Relaxed structures from a DFT study of these cases:
- an N vacancy with added F near the interface of h-BN on monolayer MoS2
- an N vacancy near the interface of h-BN on monolayer MoS2

They can include metastable forms and reference structures, such as a clean host or a free molecule. Learned potentials proposed many of the starting structures, and made any amorphous part.

A periodic cell (B126FMo26N126S52, charge -1), relaxed in r2SCAN+rVV10:
331
Lattice="11.4384 0 0 0 19.8119 0 0 0 16.3476" pbc="T T T"
S 4.104 0.297 1.522
S 1.021 1.063 1.527
S 9.383 1.828 1.535
S 6.308 2.588 1.537
S 3.223 3.348 1.537
S 0.139 4.111 1.548
S 5.429 5.629 1.55
S 2.341 6.389 1.545
S 4.546 8.668 1.54
S 1.46 9.428 1.538
S 9.821 10.187 1.542
S 6.744 10.95 1.533
S 3.662 11.715 1.524
S 0.583 12.477 1.523
S 8.943 13.24 1.522
S 5.862 14.005 1.517
S 2.783 14.769 1.514
S 11.144 15.533 1.515
S 8.063 16.297 1.515
S 4.983 17.058 1.514
S 1.903 17.821 1.515
S 10.263 18.587 1.518
S 7.184 19.348 1.521
S 8.505 4.868 1.563
S 10.7 7.148 1.562
S 7.625 7.907 1.56
Mo 10.702 0.547 3.082
Mo 7.624 1.308 3.086
Mo 4.544 2.07 3.087
Mo 1.464 2.834 3.093
Mo 9.823 3.595 3.106
Mo 6.745 4.357 3.107
Mo 3.665 5.12 3.1
Mo 0.584 5.882 3.108
Mo 8.943 6.642 3.115
Mo 5.864 7.405 3.107
Mo 2.784 8.168 3.096
Mo 11.143 8.928 3.104
Mo 8.062 9.69 3.102
Mo 4.982 10.453 3.087
Mo 1.903 11.214 3.083
Mo 10.262 11.976 3.084
Mo 7.181 12.739 3.079
Mo 4.102 13.501 3.073
Mo 1.024 14.263 3.072
Mo 9.383 15.025 3.072
Mo 6.301 15.787 3.07
Mo 3.223 16.548 3.069
Mo 0.144 17.311 3.071
Mo 8.503 18.073 3.072
Mo 5.423 18.833 3.073
Mo 2.343 19.596 3.076
S 4.103 0.283 4.634
S 1.023 1.047 4.638
S 9.382 1.806 4.646
S 6.304 2.568 4.649
S 3.225 3.336 4.649
S 1.469 9.443 4.649
S 6.737 10.969 4.644
S 3.662 11.729 4.635
S 0.587 12.489 4.635
S 8.941 13.252 4.633
S 5.859 14.014 4.629
S 2.783 14.773 4.627
S 11.144 15.535 4.627
S 8.062 16.296 4.626
S 4.981 17.054 4.626
S 1.904 17.814 4.627
S 10.262 18.576 4.63
S 7.182 19.335 4.632
S 0.146 4.099 4.658
S 8.504 4.861 4.666
S 5.424 5.627 4.66
S 2.348 6.394 4.656
S 10.706 7.154 4.665
S 7.621 7.917 4.664
S 4.542 8.683 4.651
S 9.823 10.204 4.652
N 8.94 6.582 7.834
B 9.211 1.394 7.927
N 10.574 1.864 7.94
N 8.121 2.335 7.917
B 10.846 3.282 7.935
B 8.395 3.753 7.895
N 9.757 4.221 7.875
N 7.304 4.694 7.888
B 10.028 5.64 7.879
B 7.58 6.111 7.88
N 11.393 6.109 7.885
B 5.128 6.582 7.929
B 2.676 7.053 7.939
N 6.487 7.054 7.877
B 0.224 7.525 7.894
N 4.037 7.525 7.924
N 1.587 7.997 7.908
B 9.212 7.995 7.885
B 6.762 8.468 7.898
N 10.575 8.471 7.882
B 4.311 8.94 7.918
N 8.123 8.943 7.894
B 1.858 9.412 7.921
N 5.672 9.414 7.915
N 3.22 9.885 7.918
B 10.845 9.883 7.941
N 0.769 10.357 7.941
B 3.493 11.299 7.94
N 2.402 12.243 7.949
B 2.674 13.657 7.949
N 4.037 14.129 7.943
B 4.309 15.543 7.939
B 1.857 16.015 7.941
N 3.219 16.488 7.923
N 0.768 16.959 7.948
B 3.492 17.904 7.946
B 10.028 18.846 7.947
B 7.576 19.319 7.946
N 8.939 19.789 7.932
N 6.487 0.45 7.962
B 2.675 0.452 8.006
B 0.225 0.923 7.972
N 4.037 0.922 8.02
N 1.586 1.393 8.015
B 6.76 1.867 7.96
B 4.31 2.339 8.03
B 1.858 2.81 8.023
N 5.67 2.809 7.993
N 3.22 3.28 8.046
N 0.77 3.751 7.978
B 5.944 4.225 7.958
B 3.493 4.696 8.009
B 1.041 5.168 7.954
N 4.854 5.167 7.974
N 2.404 5.638 7.977
B 8.395 10.354 7.965
B 5.945 10.826 7.957
N 9.757 10.828 7.987
N 7.306 11.299 7.994
B 1.04 11.77 7.97
N 4.855 11.771 7.956
B 10.028 12.24 8.025
B 7.578 12.712 8.027
N 11.389 12.714 8.011
B 5.127 13.184 7.971
N 6.488 13.657 8.009
B 0.222 14.128 7.998
N 1.584 14.601 7.955
B 9.21 14.598 8.033
B 6.76 15.071 7.996
N 10.572 15.072 8.013
N 8.121 15.543 8.013
N 5.671 16.015 7.955
B 10.844 16.486 7.976
B 8.393 16.958 7.978
B 5.943 17.431 7.953
N 9.755 17.43 7.965
N 7.304 17.902 7.954
B 1.041 18.375 7.955
N 4.854 18.375 7.952
N 2.403 18.847 7.965
N 11.39 19.318 7.954
B 5.126 19.792 7.981
N 8.939 13.185 8.052
N 10.046 5.622 10.952
N 7.55 6.103 10.954
N 9.215 8.025 10.954
N 10.85 3.274 11.142
N 8.394 3.756 11.12
N 5.936 4.22 11.147
B 9.764 4.237 11.065
B 7.3 4.712 11.067
N 1.044 5.162 11.145
B 11.377 6.1 11.067
N 5.116 6.581 11.142
B 6.491 7.04 11.067
N 0.218 7.525 11.122
N 6.761 8.468 11.121
B 10.556 8.471 11.067
B 8.135 8.937 11.067
N 10.848 9.894 11.143
N 8.395 10.366 11.144
B 6.491 0.457 11.243
N 0.226 0.92 11.239
B 1.587 1.395 11.242
N 9.212 1.397 11.22
N 6.762 1.868 11.223
B 10.575 1.87 11.203
N 4.309 2.335 11.241
B 8.125 2.353 11.193
N 1.859 2.805 11.228
B 5.671 2.814 11.207
B 3.219 3.281 11.231
B 0.768 3.752 11.171
N 3.489 4.693 11.217
B 4.851 5.167 11.17
B 2.398 5.637 11.195
N 2.669 7.053 11.21
B 4.032 7.522 11.197
B 1.572 7.992 11.191
N 4.309 8.94 11.218
N 1.856 9.412 11.218
B 5.678 9.403 11.194
B 3.219 9.879 11.234
B 0.767 10.355 11.203
N 5.944 10.827 11.221
B 9.757 10.829 11.17
N 3.493 11.299 11.245
B 7.308 11.298 11.204
N 1.043 11.775 11.237
B 4.857 11.767 11.242
B 2.405 12.242 11.247
N 10.031 12.249 11.225
N 7.578 12.719 11.237
B 11.392 12.716 11.238
N 5.128 13.187 11.248
B 8.941 13.188 11.237
B 6.49 13.659 11.247
N 0.227 14.134 11.248
B 4.04 14.129 11.25
B 1.588 14.603 11.25
N 9.213 14.606 11.248
N 6.762 15.076 11.25
B 10.575 15.076 11.249
N 4.312 15.546 11.25
B 8.124 15.548 11.249
N 1.861 16.019 11.25
B 5.674 16.019 11.25
N 10.848 16.492 11.25
N 8.396 16.963 11.25
N 5.946 17.434 11.25
B 9.758 17.436 11.25
B 7.308 17.908 11.25
N 10.03 18.849 11.248
N 7.579 19.321 11.248
B 11.392 19.321 11.248
B 8.941 19.798 11.242
N 2.677 0.449 11.253
B 4.038 0.924 11.251
B 8.937 6.583 11.322
N 2.678 13.66 11.25
B 3.223 16.49 11.25
B 0.771 16.962 11.251
N 3.495 17.904 11.251
N 1.043 18.376 11.252
B 4.857 18.379 11.251
B 2.405 18.849 11.253
N 5.129 19.792 11.251
F 8.938 6.582 12.778
N 3.22 3.292 14.435
N 8.94 13.187 14.431
B 2.676 0.463 14.477
N 6.488 0.461 14.518
B 0.223 0.936 14.51
N 4.038 0.934 14.461
N 1.586 1.405 14.468
B 6.762 1.879 14.532
B 4.312 2.352 14.451
B 1.857 2.823 14.466
N 5.674 2.823 14.498
N 0.766 3.763 14.54
B 3.493 4.708 14.477
N 4.857 5.177 14.538
N 2.399 5.647 14.51
B 2.676 7.06 14.544
N 3.221 9.887 14.544
N 0.766 10.356 14.542
B 5.947 10.827 14.528
N 9.756 10.827 14.53
B 3.493 11.301 14.527
N 7.309 11.297 14.495
B 1.039 11.77 14.506
N 4.856 11.773 14.514
N 2.402 12.245 14.522
B 10.027 12.24 14.464
B 7.579 12.711 14.454
N 11.389 12.716 14.47
B 5.128 13.187 14.505
B 2.674 13.66 14.53
N 6.49 13.658 14.47
B 0.222 14.131 14.486
N 4.037 14.132 14.538
N 1.584 14.605 14.529
B 9.211 14.601 14.452
B 6.761 15.074 14.489
N 10.572 15.076 14.475
B 4.309 15.548 14.547
N 8.122 15.547 14.474
B 1.857 16.021 14.547
N 5.672 16.02 14.533
B 10.844 16.492 14.512
N 0.768 16.967 14.541
B 8.394 16.964 14.51
B 5.943 17.438 14.535
N 9.755 17.437 14.522
B 3.492 17.912 14.542
N 7.305 17.909 14.533
B 1.041 18.385 14.53
N 4.854 18.384 14.535
N 2.403 18.857 14.522
B 10.028 18.855 14.535
B 7.577 19.328 14.535
N 11.39 19.329 14.527
B 5.126 19.802 14.502
N 8.939 19.799 14.547
B 9.211 1.407 14.565
N 10.572 1.879 14.552
N 8.122 2.349 14.594
B 10.841 3.299 14.609
B 5.951 4.24 14.583
B 1.034 5.18 14.587
B 5.136 6.589 14.607
N 4.041 7.53 14.556
N 1.585 8.001 14.59
B 4.313 8.943 14.561
B 1.857 9.414 14.558
N 5.676 9.415 14.586
B 10.842 9.879 14.599
B 8.397 10.348 14.577
N 3.22 16.494 14.566
B 8.395 3.766 14.704
N 7.306 4.707 14.749
N 11.387 6.116 14.749
B 0.222 7.529 14.699
B 6.766 8.471 14.697
N 8.127 8.942 14.74
N 9.756 4.236 14.762
N 6.493 7.059 14.756
N 10.571 8.472 14.752
B 10.019 5.656 14.886
B 7.592 6.123 14.884
B 9.21 7.989 14.88
N 8.94 6.59 15.158

A periodic cell (B126FMo26N126S52, charge -1), relaxed in r2SCAN+rVV10:
331
Lattice="11.4384 0 0 0 19.8119 0 0 0 16.3476" pbc="T T T"
S 4.523 0.529 1.535
S 1.439 1.289 1.536
S 9.794 2.053 1.546
S 3.645 3.572 1.549
S 0.557 4.332 1.545
S 2.763 6.61 1.54
S 11.115 7.37 1.538
S 8.037 8.129 1.543
S 4.96 8.892 1.534
S 1.878 9.657 1.525
S 10.237 10.418 1.524
S 7.159 11.181 1.523
S 4.077 11.947 1.518
S 0.999 12.71 1.515
S 9.36 13.474 1.516
S 6.279 14.238 1.515
S 3.198 15 1.514
S 0.12 15.763 1.515
S 8.479 16.528 1.518
S 5.4 17.29 1.52
S 2.32 18.05 1.521
S 10.676 18.816 1.526
S 7.599 19.581 1.533
S 6.721 2.812 1.56
S 8.917 5.092 1.562
S 5.841 5.85 1.561
Mo 2.76 0.011 3.086
Mo 11.118 0.775 3.092
Mo 8.039 1.537 3.103
Mo 4.961 2.299 3.105
Mo 1.881 3.062 3.099
Mo 10.239 3.825 3.108
Mo 7.16 4.585 3.115
Mo 4.08 5.347 3.107
Mo 1 6.11 3.097
Mo 9.359 6.87 3.105
Mo 6.278 7.632 3.103
Mo 3.198 8.395 3.088
Mo 0.119 9.156 3.084
Mo 8.478 9.917 3.086
Mo 5.397 10.68 3.08
Mo 2.318 11.443 3.074
Mo 10.679 12.204 3.073
Mo 7.599 12.967 3.072
Mo 4.517 13.729 3.07
Mo 1.439 14.49 3.069
Mo 9.799 15.253 3.071
Mo 6.719 16.014 3.072
Mo 3.639 16.775 3.073
Mo 0.559 17.537 3.075
Mo 8.918 18.3 3.08
Mo 5.839 19.061 3.084
S 4.52 0.51 4.647
S 1.441 1.277 4.647
S 11.123 7.385 4.65
S 4.953 8.91 4.645
S 1.878 9.671 4.636
S 10.241 10.431 4.636
S 7.157 11.193 4.635
S 4.074 11.956 4.63
S 0.999 12.715 4.627
S 9.36 13.476 4.627
S 6.277 14.238 4.627
S 3.197 14.997 4.626
S 0.12 15.757 4.627
S 8.479 16.519 4.629
S 5.398 17.277 4.631
S 2.319 18.038 4.633
S 10.677 18.8 4.638
S 7.598 19.56 4.644
S 9.8 2.04 4.656
S 6.72 2.802 4.664
S 3.641 3.568 4.659
S 0.564 4.335 4.656
S 8.922 5.096 4.666
S 5.838 5.859 4.665
S 2.758 6.625 4.652
S 8.039 8.146 4.653
N 7.178 4.63 7.834
N 6.36 0.384 7.917
B 9.085 1.33 7.938
B 6.633 1.802 7.899
N 7.996 2.27 7.881
N 5.542 2.742 7.894
B 8.267 3.688 7.883
B 5.818 4.159 7.883
N 9.632 4.158 7.891
B 3.367 4.63 7.937
B 0.915 5.101 7.948
N 4.726 5.103 7.879
N 2.276 5.574 7.933
B 9.901 5.573 7.895
B 7.45 6.043 7.877
N 11.264 6.045 7.912
B 5.001 6.517 7.893
N 8.814 6.519 7.874
B 2.549 6.988 7.92
N 6.361 6.991 7.883
B 0.097 7.46 7.921
N 3.91 7.462 7.911
N 1.459 7.933 7.918
B 9.084 7.931 7.931
N 10.446 8.405 7.935
B 1.731 9.347 7.939
N 0.641 10.291 7.949
N 2.276 12.177 7.949
B 2.548 13.592 7.945
B 0.095 14.064 7.946
N 1.458 14.536 7.926
B 1.73 15.952 7.942
N 3.092 16.423 7.947
B 5.815 17.367 7.948
N 7.177 17.837 7.933
B 7.45 19.254 7.927
N 8.813 19.724 7.939
B 2.548 0.387 8.026
B 0.097 0.859 8.022
N 3.909 0.857 7.993
N 1.459 1.329 8.047
N 10.447 1.8 7.983
B 4.183 2.273 7.964
B 1.732 2.745 8.017
N 3.092 3.215 7.983
B 10.718 3.216 7.962
N 0.642 3.687 7.988
B 6.634 8.402 7.953
B 4.184 8.875 7.952
N 7.995 8.877 7.974
N 5.545 9.348 7.985
N 3.093 9.82 7.954
B 10.717 9.818 7.966
B 8.266 10.289 8.021
B 5.817 10.76 8.025
N 9.628 10.763 8.01
B 3.366 11.233 7.974
B 0.913 11.705 7.953
N 4.727 11.705 8.013
B 9.899 12.176 8.003
B 7.449 12.647 8.041
N 11.261 12.649 7.962
B 4.999 13.119 8.005
N 8.81 13.12 8.022
N 6.36 13.591 8.025
N 3.91 14.063 7.963
B 9.083 14.534 7.985
B 6.632 15.006 7.988
N 10.444 15.007 7.952
B 4.181 15.479 7.956
N 7.994 15.478 7.975
N 5.543 15.95 7.96
B 10.718 16.423 7.953
N 0.641 16.896 7.956
B 8.267 16.894 7.95
N 9.629 17.366 7.952
B 3.364 17.84 7.973
B 0.914 18.312 7.996
N 4.726 18.31 7.958
N 2.276 18.783 8.009
B 9.902 18.783 7.968
N 11.264 19.254 8.007
B 4.998 19.727 7.958
N 7.178 11.233 8.053
N 7.453 6.071 10.949
N 8.284 3.667 10.954
N 5.788 4.148 10.955
N 9.087 1.319 11.144
N 6.632 1.801 11.122
N 4.174 2.265 11.149
B 8.002 2.283 11.067
B 5.538 2.757 11.069
N 10.721 3.208 11.146
B 9.615 4.145 11.068
N 3.354 4.627 11.144
B 4.729 5.085 11.067
N 9.894 5.571 11.12
N 5 6.513 11.119
B 8.794 6.517 11.063
B 6.373 6.983 11.063
N 9.086 7.939 11.139
N 6.633 8.411 11.14
N 2.547 0.38 11.241
B 6.363 0.398 11.195
N 0.097 0.85 11.229
B 3.909 0.859 11.209
B 1.457 1.326 11.232
B 10.444 1.797 11.172
N 1.727 2.738 11.219
B 3.089 3.212 11.172
B 0.636 3.682 11.197
N 0.907 5.099 11.21
B 2.27 5.567 11.197
B 11.248 6.037 11.191
N 2.547 6.985 11.217
B 3.916 7.448 11.192
N 0.094 7.458 11.217
B 1.457 7.924 11.233
B 10.443 8.401 11.201
N 4.182 8.872 11.219
B 7.995 8.875 11.166
N 1.731 9.344 11.245
B 5.546 9.344 11.202
B 3.095 9.812 11.241
N 10.72 9.82 11.236
B 0.642 10.287 11.247
N 8.269 10.294 11.223
N 5.816 10.764 11.236
B 9.63 10.761 11.237
N 3.366 11.232 11.248
B 7.179 11.233 11.237
B 4.728 11.704 11.247
N 9.903 12.179 11.249
N 7.451 12.651 11.249
B 8.813 13.121 11.25
N 8.268 16.895 11.249
N 5.817 17.366 11.249
B 9.63 17.366 11.249
B 7.179 17.843 11.242
B 4.729 18.314 11.244
N 9.902 18.777 11.239
N 7.45 19.253 11.221
B 11.263 19.252 11.242
N 5 19.725 11.223
B 8.813 19.727 11.204
B 7.175 4.629 11.322
N 0.916 11.705 11.251
B 2.278 12.174 11.251
B 11.265 12.648 11.251
N 5 13.121 11.251
N 2.55 13.591 11.251
B 6.362 13.593 11.251
N 0.099 14.064 11.251
B 3.912 14.064 11.251
B 1.461 14.535 11.251
N 9.086 14.537 11.251
N 6.634 15.009 11.251
B 10.447 15.007 11.252
N 4.184 15.479 11.251
B 7.996 15.481 11.251
N 1.733 15.949 11.252
B 5.545 15.953 11.251
B 3.095 16.424 11.252
N 10.72 16.421 11.252
B 0.643 16.894 11.253
N 3.367 17.837 11.251
N 0.915 18.306 11.253
B 2.276 18.781 11.25
F 7.177 4.635 12.778
N 1.456 1.325 14.433
N 7.175 11.22 14.431
B 7.447 12.635 14.447
B 2.548 0.386 14.453
B 0.092 0.857 14.465
N 3.91 0.856 14.496
N 10.441 1.796 14.534
B 1.729 2.741 14.469
N 3.092 3.21 14.529
N 0.635 3.68 14.5
B 0.912 5.093 14.536
N 2.277 5.563 14.548
N 1.457 7.92 14.543
N 10.44 8.39 14.547
B 4.183 8.86 14.532
N 7.992 8.86 14.54
B 1.729 9.334 14.527
N 5.545 9.33 14.503
N 3.092 9.806 14.515
B 10.713 9.804 14.508
N 0.637 10.279 14.521
B 8.263 10.273 14.468
B 5.815 10.744 14.456
N 9.624 10.75 14.471
B 3.364 11.22 14.503
B 0.91 11.693 14.527
N 4.726 11.692 14.467
N 2.273 12.166 14.534
B 9.896 12.164 14.483
N 11.258 12.639 14.525
B 4.997 13.107 14.483
N 8.808 13.11 14.468
B 2.545 13.582 14.544
N 6.358 13.581 14.466
B 0.092 14.055 14.545
N 3.908 14.053 14.528
B 9.08 14.526 14.506
B 6.63 14.997 14.503
N 10.442 15 14.539
B 4.179 15.471 14.534
N 7.991 15.47 14.515
B 1.728 15.945 14.547
N 5.541 15.942 14.53
N 3.09 16.417 14.541
B 10.715 16.418 14.534
N 0.639 16.89 14.53
B 8.264 16.889 14.533
B 5.813 17.361 14.536
N 9.626 17.362 14.529
B 3.362 17.835 14.508
N 7.175 17.832 14.547
B 0.912 18.308 14.485
N 4.724 18.306 14.522
N 2.274 18.779 14.469
B 9.897 18.781 14.513
N 11.26 19.25 14.473
B 4.997 19.724 14.532
N 6.358 0.383 14.591
B 9.077 1.332 14.604
B 4.187 2.273 14.576
B 10.708 3.213 14.579
B 3.372 4.623 14.6
N 11.258 6.034 14.585
B 2.549 6.977 14.559
B 0.093 7.447 14.557
N 3.911 7.448 14.59
B 9.077 7.912 14.607
B 6.633 8.382 14.587
N 1.455 14.527 14.566
B 7.447 19.252 14.563
N 8.808 19.724 14.551
B 6.631 1.799 14.697
N 5.542 2.741 14.74
N 9.623 4.149 14.742
B 9.896 5.562 14.697
B 5.001 6.504 14.701
N 7.992 2.269 14.754
N 4.728 5.091 14.753
N 8.807 6.504 14.758
N 6.362 6.975 14.75
B 8.255 3.689 14.881
B 5.827 4.155 14.88
B 7.446 6.021 14.885
N 7.176 4.621 15.156

A periodic cell (B126FMo26N126S52, net moment 1 μB), relaxed in HSE06+D3(BJ):
331
Lattice="11.4384 0 0 0 19.8119 0 0 0 16.3476" pbc="T T T"
S 4.381 0.278 1.544
S 1.298 1.043 1.545
S 1.74 9.43 1.549
S 7.016 10.95 1.549
S 3.935 11.715 1.544
S 0.859 12.477 1.542
S 9.219 13.237 1.542
S 6.137 14.001 1.541
S 3.057 14.763 1.539
S 11.419 15.524 1.539
S 8.339 16.286 1.54
S 5.258 17.046 1.539
S 2.179 17.806 1.539
S 10.537 18.57 1.541
S 7.458 19.331 1.544
S 9.655 1.806 1.55
S 6.582 2.571 1.555
S 3.504 3.33 1.552
S 0.42 4.097 1.553
S 8.772 4.863 1.562
S 5.711 5.62 1.562
S 2.624 6.385 1.555
S 10.976 7.143 1.558
S 7.897 7.894 1.561
S 4.822 8.664 1.556
S 10.099 10.187 1.55
Mo 10.977 0.534 3.077
Mo 7.897 1.295 3.079
Mo 4.822 2.056 3.08
Mo 1.74 2.822 3.08
Mo 10.096 3.586 3.081
Mo 7.022 4.349 3.089
Mo 3.944 5.11 3.083
Mo 0.862 5.876 3.083
Mo 9.216 6.634 3.089
Mo 6.142 7.394 3.089
Mo 3.061 8.163 3.082
Mo 11.42 8.921 3.082
Mo 8.338 9.681 3.081
Mo 5.255 10.446 3.08
Mo 2.178 11.21 3.077
Mo 10.538 11.969 3.077
Mo 7.457 12.731 3.076
Mo 4.376 13.495 3.074
Mo 1.299 14.256 3.074
Mo 9.659 15.017 3.074
Mo 6.578 15.778 3.073
Mo 3.498 16.538 3.073
Mo 0.419 17.3 3.073
Mo 8.779 18.061 3.074
Mo 5.699 18.82 3.075
Mo 2.619 19.582 3.075
S 4.38 0.273 4.608
S 1.299 1.038 4.609
S 9.656 1.803 4.609
S 6.58 2.561 4.613
S 3.503 3.328 4.609
S 0.42 4.094 4.61
S 8.781 4.854 4.617
S 5.702 5.618 4.617
S 2.624 6.385 4.611
S 10.982 7.146 4.613
S 7.899 7.906 4.617
S 4.817 8.672 4.613
S 1.74 9.435 4.61
S 10.099 10.192 4.61
S 7.016 10.954 4.609
S 3.934 11.72 4.609
S 0.859 12.48 4.609
S 9.219 13.241 4.608
S 6.136 14.004 4.607
S 3.056 14.764 4.607
S 11.419 15.525 4.607
S 8.339 16.286 4.607
S 5.258 17.044 4.607
S 2.178 17.804 4.607
S 10.537 18.567 4.608
S 7.458 19.326 4.608
N 8.037 2.34 7.833
B 8.31 3.756 7.811
B 5.857 4.228 7.825
N 9.672 4.227 7.834
N 7.219 4.698 7.767
N 4.767 5.171 7.84
B 9.944 5.643 7.817
B 7.492 6.115 7.772
B 5.041 6.587 7.811
N 8.856 6.587 7.764
N 6.402 7.06 7.766
B 0.139 7.53 7.841
N 3.951 7.53 7.827
N 1.501 8.002 7.844
B 9.127 8.002 7.811
B 6.676 8.474 7.822
N 10.489 8.475 7.831
B 4.225 8.945 7.845
N 8.038 8.947 7.839
B 2.59 0.456 7.947
N 6.402 0.455 7.867
B 0.14 0.927 7.939
N 3.951 0.927 7.934
B 9.127 1.398 7.872
B 6.675 1.87 7.853
N 10.489 1.87 7.913
B 4.223 2.342 7.924
N 5.584 2.813 7.864
B 10.761 3.285 7.904
N 0.684 3.756 7.946
B 3.407 4.7 7.905
B 0.956 5.171 7.906
N 2.317 5.643 7.899
N 11.306 6.114 7.851
B 2.59 7.058 7.857
B 1.773 9.417 7.851
N 5.587 9.418 7.858
N 3.135 9.889 7.855
B 10.76 9.889 7.873
N 0.683 10.361 7.867
B 8.309 10.36 7.912
B 5.859 10.832 7.919
N 9.671 10.833 7.92
B 3.408 11.304 7.888
B 0.956 11.776 7.889
N 4.77 11.775 7.927
N 2.318 12.247 7.885
B 9.942 12.247 7.946
N 11.304 12.719 7.917
B 5.042 13.19 7.945
B 2.591 13.662 7.893
B 0.138 14.134 7.908
N 3.953 14.133 7.912
N 1.5 14.605 7.88
N 10.487 15.077 7.921
B 4.225 15.548 7.904
N 8.036 15.548 7.949
B 1.773 16.021 7.88
N 5.586 16.019 7.918
N 3.135 16.492 7.879
B 10.76 16.492 7.899
N 0.683 16.965 7.881
B 8.309 16.963 7.909
B 5.858 17.435 7.896
N 9.671 17.435 7.894
B 3.407 17.908 7.896
N 7.22 17.907 7.885
B 0.956 18.38 7.905
N 4.769 18.38 7.891
N 2.318 18.852 7.915
B 9.944 18.851 7.891
B 7.492 19.323 7.869
N 11.306 19.324 7.913
B 5.04 19.796 7.897
N 8.855 19.794 7.871
N 1.501 1.399 7.972
B 1.773 2.814 7.968
N 3.134 3.285 7.952
N 7.221 11.304 7.956
B 7.492 12.718 7.982
N 8.853 13.19 7.981
N 6.403 13.661 7.978
B 9.125 14.604 7.956
B 6.675 15.076 7.954
N 7.492 6.116 10.749
B 7.222 4.712 10.963
B 8.844 6.584 10.962
B 6.411 7.052 10.963
N 8.308 3.762 11.064
N 5.861 4.233 11.067
B 9.668 4.233 11.106
B 4.772 5.175 11.108
N 9.94 5.646 11.064
N 5.045 6.587 11.066
N 9.125 7.999 11.065
N 6.676 8.47 11.066
B 8.037 8.94 11.107
B 6.404 0.461 11.231
N 0.139 0.93 11.249
B 3.954 0.932 11.245
N 9.125 1.404 11.219
N 6.676 1.875 11.19
B 10.487 1.875 11.223
N 4.227 2.346 11.222
B 8.037 2.352 11.163
N 1.773 2.817 11.242
B 5.589 2.823 11.166
B 3.136 3.289 11.223
N 10.758 3.289 11.195
B 0.682 3.76 11.219
N 3.409 4.703 11.194
N 0.954 5.174 11.212
B 2.318 5.644 11.21
B 11.298 6.115 11.161
N 2.592 7.058 11.209
N 0.138 7.529 11.187
B 3.958 7.527 11.162
B 1.501 7.999 11.219
B 10.483 8.468 11.164
N 4.226 8.943 11.189
N 1.774 9.415 11.237
B 5.59 9.41 11.165
B 3.137 9.885 11.231
N 10.759 9.885 11.22
B 0.682 10.356 11.242
N 8.309 10.357 11.196
N 5.86 10.828 11.221
B 9.67 10.828 11.224
N 3.408 11.302 11.247
B 7.221 11.3 11.224
B 4.771 11.771 11.244
N 9.944 12.246 11.248
N 7.493 12.717 11.247
N 7.493 19.327 11.244
N 5.043 19.798 11.246
B 8.854 19.801 11.242
N 2.592 0.458 11.254
B 1.501 1.403 11.251
N 0.956 11.774 11.253
B 2.318 12.245 11.255
B 11.305 12.717 11.254
N 5.042 13.189 11.253
B 8.855 13.189 11.251
N 2.591 13.662 11.255
B 6.404 13.661 11.253
N 0.14 14.134 11.255
B 3.953 14.133 11.255
B 1.502 14.606 11.256
N 9.127 14.606 11.254
N 6.676 15.078 11.254
B 10.489 15.078 11.255
N 4.225 15.55 11.254
B 8.038 15.55 11.254
N 1.774 16.022 11.254
B 5.587 16.022 11.254
B 3.136 16.494 11.255
N 10.761 16.495 11.254
B 0.685 16.967 11.255
N 8.31 16.967 11.253
N 5.859 17.438 11.252
B 9.672 17.44 11.255
N 3.408 17.91 11.255
B 7.221 17.912 11.252
N 0.957 18.382 11.256
B 4.77 18.383 11.253
B 2.319 18.855 11.256
N 9.943 18.855 11.253
B 11.306 19.327 11.254
F 7.504 6.113 13.155
B 2.59 0.46 14.543
N 1.502 1.404 14.519
B 1.776 2.821 14.531
B 7.493 12.715 14.516
B 5.043 13.192 14.549
N 8.854 13.19 14.513
N 6.404 13.662 14.516
B 9.125 14.604 14.538
B 6.676 15.076 14.541
N 8.037 15.548 14.546
N 6.402 0.452 14.64
B 0.14 0.934 14.556
N 3.951 0.928 14.562
N 10.489 1.875 14.597
B 4.227 2.344 14.596
N 3.139 3.29 14.555
B 10.756 3.296 14.622
N 0.685 3.762 14.564
B 3.421 4.707 14.619
B 0.963 5.178 14.618
N 2.326 5.648 14.611
B 7.497 6.117 14.597
N 3.136 9.896 14.649
B 10.763 9.891 14.649
N 0.686 10.367 14.629
B 8.309 10.351 14.617
B 5.859 10.833 14.603
N 9.671 10.832 14.591
B 3.409 11.308 14.608
N 7.222 11.302 14.555
B 0.957 11.779 14.603
N 4.77 11.78 14.57
B 9.942 12.245 14.552
N 2.318 12.252 14.605
N 11.304 12.721 14.576
B 2.591 13.665 14.599
B 0.138 14.135 14.586
N 3.953 14.136 14.581
N 1.5 14.608 14.613
N 10.486 15.078 14.574
B 4.224 15.55 14.59
B 1.772 16.023 14.615
N 5.586 16.02 14.576
N 3.135 16.494 14.615
B 10.76 16.493 14.596
N 0.683 16.967 14.613
B 8.309 16.963 14.585
B 5.858 17.436 14.597
N 9.671 17.436 14.6
B 3.406 17.91 14.597
N 7.22 17.906 14.608
B 0.956 18.384 14.588
N 4.768 18.38 14.602
N 2.318 18.855 14.576
B 9.944 18.853 14.602
B 7.493 19.322 14.63
N 11.306 19.328 14.579
B 5.04 19.796 14.601
N 8.855 19.793 14.627
B 9.127 1.399 14.651
B 6.675 1.869 14.694
N 8.039 2.333 14.734
N 5.583 2.807 14.7
N 9.672 4.233 14.743
N 4.776 5.176 14.734
N 11.319 6.118 14.714
B 2.595 7.064 14.667
B 0.145 7.534 14.705
N 3.949 7.539 14.735
N 1.505 8.008 14.666
N 10.498 8.482 14.735
N 8.04 8.945 14.739
B 4.226 8.951 14.7
B 1.776 9.422 14.651
N 5.585 9.428 14.707
B 8.301 3.755 14.821
B 5.87 4.223 14.805
B 9.95 5.658 14.814
B 5.05 6.602 14.816
B 9.137 7.996 14.821
B 6.668 8.472 14.808
N 7.215 4.669 14.961
N 8.889 6.599 14.965
N 6.383 7.083 14.957
